| formula | space group | system | functional | remark | result |
|---|---|---|---|---|---|
| rutile VO2 | - | - | PBEsol | - | density of states within about 0.2 eV of the Fermi level 0.502 states/eV per atom; spin polarisation near the Fermi level 83.37 %; largest spin moment on one atom 0.802 μB |
| TaC | - | (001) film, about 9 Å thick, with Hf for the outermost Ta | PBE | - | density of states within about 0.2 eV of the Fermi level 0.251 states/eV per atom |
| rock-salt AlAs | Fm-3m | (001) surface, 10.5 Å film | PBEsol | - | density of states within about 0.2 eV of the Fermi level 0.371 states/eV per atom |
| PdNiGe2 | Pmn21, No. 31 | (100) face, film 5.3 angstroms in thickness | LDA | - | density of states within about 0.2 eV of the Fermi level 0.437 states/eV per atom |
| VMoC2 | R-3m, No. 166 | (10-10) face, film 4.3 angstroms in thickness | vdW-DF-cx | - | density of states within about 0.2 eV of the Fermi level 0.544 states/eV per atom |
| anti-ThCr2Si2-type Ce2BiO2 | - | (101) face, film 7.7 angstroms in thickness | PBE | - | density of states within about 0.2 eV of the Fermi level 2.073 states/eV per atom; spin polarisation near the Fermi level 91.06 %; largest spin moment on one atom 0.661 μB |
| TiS | P-6m2, No. 187 | (11-20) face, film 8.2 angstroms in thickness | BLYP | - | density of states within about 0.2 eV of the Fermi level 0.924 states/eV per atom |
| Nb | Im-3m | (110) surface, 13.9 Å film | PBE | - | density of states within about 0.2 eV of the Fermi level 1.363 states/eV per atom |
| Zr2BC | R-3m, No. 166 | (10-10) face, film 3.9 angstroms in thickness | WC | - | density of states within about 0.2 eV of the Fermi level 0.368 states/eV per atom |
| W3Ag2 | Fmmm, No. 69 | (010) face, film 8.9 angstroms in thickness | PBEsol | - | density of states within about 0.2 eV of the Fermi level 0.763 states/eV per atom |
| AuSe | C2/m, No. 12 | - | LDA | - | density of states within about 0.2 eV of the Fermi level 0.230 states/eV per atom; mean Fermi velocity 5.842 10⁵ m/s |
| Ge2WCrTe6 | R3, No. 146 | - | LDA | - | density of states within about 0.2 eV of the Fermi level 0.502 states/eV per atom; spin polarisation near the Fermi level 30.84 %; largest spin moment on one atom 2.987 μB |
| Cu3Al | Pmmn, No. 59 | - | PBE | - | density of states within about 0.2 eV of the Fermi level 0.322 states/eV per atom |
| NiSi | - | (001) film, about 11 Å thick, with Al for the outermost Si | PBE | - | density of states within about 0.2 eV of the Fermi level 0.361 states/eV per atom |
| B27 TiSi | - | (001) face, film 12.4 angstroms in thickness | BLYP | - | density of states within about 0.2 eV of the Fermi level 0.786 states/eV per atom |
| SrSnP | P4/nmm, No. 129 | (110) face, film 9.2 angstroms in thickness | r2SCAN | - | density of states within about 0.2 eV of the Fermi level 0.220 states/eV per atom |
| Mn2Sb | P4/nmm, No. 129 | (100) face, film 5.8 angstroms in thickness | PBEsol | not the ground state | density of states within about 0.2 eV of the Fermi level 1.104 states/eV per atom; largest spin moment on one atom 3.541 μB |
| SnSTe | P3m1, No. 156 | 2D slab, N = 3 layers | WC | - | density of states within about 0.2 eV of the Fermi level 0.343 states/eV per atom |
| TiCoNi2Al2 | Amm2, No. 38 | (010) face, film 8.3 angstroms in thickness | LDA | - | density of states within about 0.2 eV of the Fermi level 0.570 states/eV per atom |
| Ag3Pt | Pm-3m | - | r2SCAN | doubtful | density of states within about 0.2 eV of the Fermi level 0.258 states/eV per atom |
| InCo | Pm-3m | (110) surface, 17.4 Å film | PBEsol | - | density of states within about 0.2 eV of the Fermi level 0.818 states/eV per atom; spin polarisation near the Fermi level -8.55 %; largest spin moment on one atom 0.285 μB |
| CoPtNi | I4mm, No. 107 | - | PBEsol | - | density of states within about 0.2 eV of the Fermi level 1.113 states/eV per atom; mean Fermi velocity 3.207 10⁵ m/s; spin polarisation near the Fermi level -65.65 %; shear modulus (Hill average) 114.7 GPa; Young's modulus (Hill average) 297.7 GPa; elastic constant C11 450.6 GPa |
| Ba2N | R-3m, No. 166 | - | r2SCAN+D3(BJ) | - | density of states within about 0.2 eV of the Fermi level 0.556 states/eV per atom; mean Fermi velocity 3.010 10⁵ m/s |
| WC-type TaN | - | (11-20) face, film 8.8 angstroms in thickness | PBE | - | density of states within about 0.2 eV of the Fermi level 0.500 states/eV per atom |
| VCl3 | R-3, No. 148 | 2D slab, N = 2 layers | PBE+D3(BJ) | - | density of states within about 0.2 eV of the Fermi level 0.965 states/eV per atom; spin polarisation near the Fermi level 100 %; largest spin moment on one atom 1.851 μB |
| B2 CoGa | Pm-3m, No. 221 | (110) face, film 10.2 angstroms in thickness | PBEsol | - | density of states within about 0.2 eV of the Fermi level 0.674 states/eV per atom |
| delafossite PdCoO2 | - | (11-20) face, film 4.3 angstroms in thickness | PBE | - | density of states within about 0.2 eV of the Fermi level 0.894 states/eV per atom |
| L12 MgAg3 | Pm-3m, No. 221 | (111) face, film 9.4 angstroms in thickness | WC | doubtful | density of states within about 0.2 eV of the Fermi level 0.352 states/eV per atom |
| CoNiGeSi | P4mm, No. 99 | (110) face, film 4.4 angstroms in thickness | LDA | - | density of states within about 0.2 eV of the Fermi level 0.796 states/eV per atom |
| 2H-VS2 | P63/mmc | - | LDA | - | density of states within about 0.2 eV of the Fermi level 0.944 states/eV per atom; largest spin moment on one atom 0.000 μB |
| Ti2AgIn | P4mm, No. 99 | (110) face, film 7.0 angstroms in thickness | LDA | - | density of states within about 0.2 eV of the Fermi level 1.450 states/eV per atom |
| Hf4Al2CN | P-3m1, No. 164 | - | PBEsol | - | density of states within about 0.2 eV of the Fermi level 0.350 states/eV per atom |